DFT results

formula & case & theory & remark & I-H distance in the transition state (breaking bond) [Å] & magnitude of the transition state's imaginary frequency (rigid slab) [cm-1] & net Bader charge on the adsorbate in the transition state [e] & zero-point correction to the forward barrier [eV] \\
\hline
HI* → H* + I* on NbSi$_2$(10$\bar{1}$2), Si termination, F precoverage 7.8 nm⁻² & slab cell with a surface area of 1.53 nm² & rev-vdW-DF2 & the layer has a lower arrangement that the search missed; the barrier may be too high, as the path starts above the reactants' lowest state; the surface itself rearranges; counts from the reactant's rearranged layer; the top may be too high, as its layer is in a higher form than the reactant's & 1.72 & 305 & 0.05 & -0.07 \\